{"compound": "(10-10)-oriented AlN whose outermost Al atoms each carry one OH and whose outermost N atoms each carry one H", "system": "surface N atom (bonded to 4 Al; 2.6 Å below the surface's top heavy atom; one of 6 alike)", "method": "r2SCAN on r2SCAN+rVV10 geometries", "remark": "the surface is metastable, as it has a lower form", "initial-state Bader charge of N (no core hole) [e]": -2.40, "atoms-in-molecules (AIM) charge on N with the core vacancy present and its charge counted [e]": -1.76}
{"compound": "a-Si3N4 surface at coverages of 4.3 nm⁻² for NH2 and 4.3 nm⁻² for NH", "system": "surface N atom (bonded to 2 Si, and to Si of the adsorbate; 1.0 Å below the adsorbate-free surface's top heavy atom) beside the adsorbed product of the step N-H* + SiMe3(NMe2) → N-SiMe3* + HNMe2, surface coverage 0.86 nm⁻²", "method": "r2SCAN on r2SCAN+rVV10 geometries", "remark": "one small patch, and a learned potential made the glass; the surface is metastable, as it has a lower form; the product may have lower forms", "initial-state Bader charge of N (no core hole) [e]": -2.31, "atoms-in-molecules (AIM) charge on N with the core vacancy present and its charge counted [e]": -1.73}
{"compound": "hydroxylated (001) surface of anatase TiO2 with 4.7 terminal OH groups per nm²", "system": "N atom (in C8H25HfN4; bonded to H, 2 C and Hf) of reacted Hf(NMe2)4 (turned into C8H25HfN4 (with H from the slab, on O and Ti)), surface coverage 0.78 nm⁻²", "method": "r2SCAN on r2SCAN+rVV10 geometries", "remark": "the real surface's full reconstruction is left out; other products may be lower", "initial-state Bader charge of N (no core hole) [e]": -1.19, "atoms-in-molecules (AIM) charge on N with the core vacancy present and its charge counted [e]": -1.20, "gain in QTAIM electron population of the adsorbate due to the core hole (exaggerates the charge transfer)": 0.12}
{"compound": "α-quartz SiO2", "space_group": "P3221", "system": "interstitial N, charge -1, atom: N with 1 O at 1.46 Å and 2 Si at 1.70 Å, part of the defect", "method": "r2SCAN meta-GGA", "ground-state partial charge on nitrogen from Bader analysis [e]": -1.43}
{"compound": "bare tetragonal W2N(001), of the β-Mo2N type", "system": "surface N atom (bonded to 5 W; level with the surface's top heavy atom; one of 8 alike)", "method": "r2SCAN on r2SCAN+rVV10 geometries", "remark": "the surface is metastable, as it has a lower form", "initial-state Bader charge of N (no core hole) [e]": -1.59, "atoms-in-molecules (AIM) charge on N with the core vacancy present and its charge counted [e]": -1.37}
{"compound": "Mo(110) surface with a 1/2 ML (2×1) oxygen overlayer in threefold sites", "system": "N atom (in C9H17N2Zr; bonded to 2 C and Zr) of reacted ZrCp(NMe2)3 (split into C9H17N2Zr (on Mo and O) and C2H6N (on Mo)), surface coverage 0.89 nm⁻²", "method": "r2SCAN on r2SCAN+rVV10 geometries", "remark": "other products may be lower", "initial-state Bader charge of N (no core hole) [e]": -1.24, "atoms-in-molecules (AIM) charge on N with the core vacancy present and its charge counted [e]": -1.19, "gain in QTAIM electron population of the adsorbate due to the core hole (exaggerates the charge transfer)": 0.61}
{"compound": "Ge", "space_group": "Fd-3m", "system": "N on Ge's site at the extrinsic stacking fault on (111), charge 0, with its carrier, as in a heavily doped crystal", "method": "r2SCAN (VASP)", "QTAIM charge of N in the site adjacent to the fault plane [e]": -1.2, "distance from N on the site closest to the fault plane to its nearest Ge neighbor [Å]": 2.134, "off-center displacement of N at the site closest to the fault plane [Å]": 0.00, "Bader charge on N in the bulk-like region far from the fault [e]": -1.2, "shortest N–Ge bond length far from the fault [Å]": 2.135, "off-center displacement of N far from the fault [Å]": 0.00}
{"compound": "sinoite (Si2N2O)", "system": "Al replacing Si (AlSi), net charge -1 e", "method": "r2SCAN meta-GGA", "Q_N (Bader, single atom at r = 3.5 Å from the defect centre) [e]": -2.31}
{"compound": "Ru(0001), with a quarter layer of O in hcp hollows (2×2)", "system": "N atom (bonded to 3 F, and to Ru of the surface) of intact adsorbed NF3, coverage 0.99 per nm²", "method": "r2SCAN on r2SCAN+rVV10 geometries", "remark": "at best metastable, as a reacted form is lower", "initial-state Bader charge of N (no core hole) [e]": 0.77, "atoms-in-molecules (AIM) charge on N with the core vacancy present and its charge counted [e]": 0.33, "gain in QTAIM electron population of the adsorbate due to the core hole (exaggerates the charge transfer)": 1.01}
{"compound": "bare NiAl (110) substrate", "system": "N atom (bonded to 3 C, and to Al of the surface) of intact adsorbed NMe3, surface coverage 1.08 nm⁻²", "method": "r2SCAN on r2SCAN+rVV10 geometries", "initial-state Bader charge of N (no core hole) [e]": -1.27}
{"compound": "a-Al2O3 functionalized with OH at 7.2 groups/nm²", "system": "N atom (bonded to 2 H and N; donating an H bond to O) of intact adsorbed N2H4, surface coverage 0.90 nm⁻²", "method": "r2SCAN on r2SCAN+rVV10 geometries", "remark": "one small patch, and a learned potential made the glass; the surface is metastable, as it has a lower form", "initial-state Bader charge of N (no core hole) [e]": -0.80, "atoms-in-molecules (AIM) charge on N with the core vacancy present and its charge counted [e]": -0.93, "gain in QTAIM electron population of the adsorbate due to the core hole (exaggerates the charge transfer)": 0.13}
{"compound": "bare GaN (10-10) substrate", "system": "surface N atom (bonded to H and 3 Ga; level with the adsorbate-free surface's top heavy atom) beside reacted H2S (split into SH (on Ga) and H (on N)), surface coverage 1.01 nm⁻²", "method": "r2SCAN on r2SCAN+rVV10 geometries", "remark": "other products may be lower", "initial-state Bader charge of N (no core hole) [e]": -1.48, "atoms-in-molecules (AIM) charge on N with the core vacancy present and its charge counted [e]": -1.31}
{"compound": "hydroxylated monoclinic HfO2(-111), with 2.3 terminal OH and 2.3 bridging OH per nm²", "system": "N atom (bonded to 2 C and Zr, and to Hf of the surface; one of 2 alike) of intact adsorbed Zr(NMe2)4, coverage 0.76 per nm²", "method": "r2SCAN on r2SCAN+rVV10 geometries", "remark": "at best metastable, as a reacted form is lower", "initial-state Bader charge of N (no core hole) [e]": -1.27, "atoms-in-molecules (AIM) charge on N with the core vacancy present and its charge counted [e]": -1.20, "gain in QTAIM electron population of the adsorbate due to the core hole (exaggerates the charge transfer)": 0.21, "peak-to-peak variation of the initial-state nitrogen 1s shift among like atoms [eV]": 0.06}
{"compound": "InGaZnO4 (amorphous, bare surface)", "system": "N atom (bonded to 2 C and Ta; one of 3 alike) of intact adsorbed Ta(NMe2)5, surface coverage 0.86 nm⁻²", "method": "r2SCAN on r2SCAN+rVV10 geometries", "remark": "one small patch, and a learned potential made the glass; partly dissociated, with a bond stretched by over 18%; at best metastable, as a reacted form is lower; a bond of the surface opens", "initial-state Bader charge of N (no core hole) [e]": -1.25, "atoms-in-molecules (AIM) charge on N with the core vacancy present and its charge counted [e]": -1.19, "gain in QTAIM electron population of the adsorbate due to the core hole (exaggerates the charge transfer)": 0.21, "peak-to-peak variation of the initial-state nitrogen 1s shift among like atoms [eV]": 0.29}
{"compound": "bare RuAl (110) substrate", "system": "N atom (bonded to H, C and N) of intact adsorbed benzotriazole, surface coverage 1.00 nm⁻²", "method": "r2SCAN on r2SCAN+rVV10 geometries", "initial-state Bader charge of N (no core hole) [e]": -0.92, "atoms-in-molecules (AIM) charge on N with the core vacancy present and its charge counted [e]": -1.02, "gain in QTAIM electron population of the adsorbate due to the core hole (exaggerates the charge transfer)": 0.82}
{"compound": "TiN(111), with a full layer of NH in the places of the next N", "system": "N atom (in C6H18HfN3; bonded to 2 C and Hf; accepting an H bond from N; one of 3 alike) of the adsorbed product of the step N-H* + Hf(NMe2)4 → N-Hf(NMe2)3* + HNMe2, coverage 1.08 per nm²", "method": "r2SCAN on r2SCAN+rVV10 geometries", "remark": "an idealized termination; the product may have lower forms", "initial-state Bader charge of N (no core hole) [e]": -1.29, "peak-to-peak variation of the initial-state nitrogen 1s shift among like atoms [eV]": 0.12}
{"compound": "bare InP (110) substrate", "system": "N atom (in C6H18HfN3; bonded to 2 C and Hf, and to In of the surface) of the adsorbed product of the step Hf(NMe2)4 → Hf(NMe2)3* + NMe2*, surface coverage 0.68 nm⁻²", "method": "r2SCAN on r2SCAN+rVV10 geometries", "remark": "the product may have lower forms", "initial-state Bader charge of N (no core hole) [e]": -1.27, "atoms-in-molecules (AIM) charge on N with the core vacancy present and its charge counted [e]": -1.21, "gain in QTAIM electron population of the adsorbate due to the core hole (exaggerates the charge transfer)": 0.29}
{"compound": "Ta", "space_group": "Im-3m", "system": "N in an interstitial position (N_{i}), supercell with 108 lattice sites", "method": "r2SCAN meta-GGA", "q_Bader(N) [e]": -1.78, "shortest N-Ta interatomic distance [Å]": 2.03, "N coordination number (CN)": 6, "relaxation volume [Å^3]": 6.8, "minimum eigenvalue of the force-dipole tensor [eV]": 5.7, "middle eigenvalue of the elastic dipole Pij [eV]": 5.7}
{"compound": "clean Si-Co-Si trilayer-terminated CoSi2(111)", "system": "N atom (bonded to 2 H and C, and to Si of the surface) of intact adsorbed tBuNH2, surface coverage 0.91 nm⁻²", "method": "r2SCAN on r2SCAN+rVV10 geometries", "initial-state Bader charge of N (no core hole) [e]": -1.37, "atoms-in-molecules (AIM) charge on N with the core vacancy present and its charge counted [e]": -1.36, "gain in QTAIM electron population of the adsorbate due to the core hole (exaggerates the charge transfer)": 0.36}
{"compound": "Si(100)(2×1) with 0.5 ML OH and 0.5 ML H paired on each dimer, with OH confined to one side of the row", "system": "N atom (in C6H19N3Sn; bonded to H, 2 C and Sn; donating an H bond to O) of reacted Sn(NMe2)4 (split into C6H19N3Sn (with H from the slab, on Si) and C2H6N (on Si)), surface coverage 0.85 nm⁻²", "method": "r2SCAN on r2SCAN+rVV10 geometries", "remark": "other products may be lower", "initial-state Bader charge of N (no core hole) [e]": -1.26, "atoms-in-molecules (AIM) charge on N with the core vacancy present and its charge counted [e]": -1.22, "gain in QTAIM electron population of the adsorbate due to the core hole (exaggerates the charge transfer)": 0.29}
{"compound": "a-HfO2 between two TiN(001) contacts (5.2 extra O/nm²)", "system": "N atom (bonded to 1 C at 1.32 Å, 2 Ti at 2.05 to 2.10 Å and 1 Hf at 2.28 Å; bonded to the added C; 1.2 Å outside the electrode's outer plane) at interstitial C (in the electrode's outer plane) in a stack", "method": "r2SCAN meta-GGA", "remark": "one small model of the interface; the stack has a lower, rebuilt form; includes a wider rearrangement of the stack; atoms move off their sites", "ground-state atoms-in-molecules (AIM) charge on N [e]": -1.47}
{"compound": "a-HfO2 between two TaN(001) contacts (4.8 extra O/nm²)", "system": "N atom (bonded to 5 Ta at 2.15 to 2.36 Å; in the electrode's outer plane) in a stack", "method": "r2SCAN meta-GGA", "remark": "one small model of the interface; the stack has a lower, rebuilt form", "ground-state atoms-in-molecules (AIM) charge on N [e]": -1.75}
{"compound": "Ru2Al3", "space_group": "I4/mmm", "system": "N in an interstitial position (N_{i}), lowest-energy site, N coordinated by 2 Al and 4 Ru", "method": "r2SCAN meta-GGA", "q_Bader(N) [e]": -1.72, "nitrogen atomic volume V from Bader partitioning [Å^3]": 9.9}
{"compound": "clean (111) surface of iridium", "system": "N atom (bonded to 2 C, and to Ir of the surface) of intact adsorbed pyridine, surface coverage 0.98 nm⁻²", "method": "r2SCAN on r2SCAN+rVV10 geometries", "initial-state Bader charge of N (no core hole) [e]": -1.12, "atoms-in-molecules (AIM) charge on N with the core vacancy present and its charge counted [e]": -1.16, "gain in QTAIM electron population of the adsorbate due to the core hole (exaggerates the charge transfer)": 0.83}